With DFT-r2SCAN, we obtain for YbCo2Al8 in Pbam an interband ε2 at 3 eV of 21 and an interband ε2 at 5 eV of 9.0.
Calculations on Ba2AmWO6 in C2/m with r2SCAN+U yield a V/N of 15.5 A^3/atom.
Calculations on K3Mg2CdCl9 in P-3m1 with r2SCAN+rVV10 yield a ΔHf of -2.09 eV atom⁻¹.
Calculations on Ti4Ni15Pd in P4/mmm with DFT-r2SCAN yield a titanium 3d occupation number per atom of 3.0, an occupied Ti 3d band center relative to the Fermi level of -2.89 eV, a nickel 3d occupation number per atom of 8.8, an occupied Ni 3d band center relative to the Fermi level of -2.17 eV, a palladium 4d occupation number per atom of 9.4 and an occupied Pd 4d band center relative to the Fermi level of -3.37 eV.
With r2SCAN+U, we obtain for Fe2Cu2La2Ba2O11 in P4mm a barium 5p occupation number per atom of 5.9, an occupied Ba 5p band center relative to the Fermi level of -11.18 eV, a lanthanum 5d occupation number per atom of 1.1, an occupied La 5d band center relative to the Fermi level of -3.04 eV, a lanthanum 4f occupation number per atom of 0.2 and an occupied La 4f band center relative to the Fermi level of -2.12 eV.
Calculations on Au3Mg4As in R-3m with DFT-r2SCAN yield a CIELAB lightness L* of 88, a CIELAB a* of 1, a CIELAB b* (+ yellow, − blue) of 5 and a metric chroma C*ab of 5.
Calculations on IrRh3 in Cmmm with DFT-r2SCAN yield a rhodium 4d occupation number per atom of 8.1, an occupied Rh 4d band center relative to the Fermi level of -3.24 eV, an iridium 5d occupation number per atom of 7.8 and an occupied Ir 5d band center relative to the Fermi level of -3.65 eV.
Calculations on ordered Zr2Sn0.5Ge0.5 in P4/mcc with DFT-r2SCAN yield a principal component of the electric field gradient at the germanium site of 13.7 ×10²¹ V/m², a (Vxx − Vyy)/Vzz at the Ge site of 0.00, a magnitude of the Ge quadrupole coupling constant of 65.0 MHz and a highest nuclear quadrupole resonance frequency of germanium of 10.8 MHz.